Computed values

compound & system & functional & remark & result \\
\hline
titanium substituting for cobalt at the B20 CoSi(001)–O-terminated α-quartz SiO$_{2}$(0001) coincidence interface & solute at the most compressed of the Co sites, 1.54 nm² of interface per solute, matching 8:7 surface unit cells, rotated 0°, SiO$_{2}$ at 2.9% and 1.8% strain & DFT-r2SCAN & not checked against measurements; an idealized interface, with no sites tried inside the SiO2; the partner has distorted; r2SCAN probably overstates its magnetism; the host has moments that may be an artifact; the interface was relaxed in a higher electronic state & impurity segregation energy with respect to a substitutional lattice site in bulk CoSi (negative if bound) -0.38 eV \\
As substituting for Si at the coincidence interface of B20 CoSi(001) with Ti(0001) & one solute atom per 1.15 nm², matched at 6:15 surface cells, rotated by 0°, Ti strained by 3.4% and -0.5% & DFT-PBEsol & not checked against measurements; an idealized interface, with no sites tried inside the Ti; the partner has distorted; a lower structure may exist; a lower, rearranged form isn't counted; the interface was relaxed in a higher electronic state & lowest segregation energy, referenced to a substitutional site in bulk CoSi (negative values favour segregation) -0.93 eV \\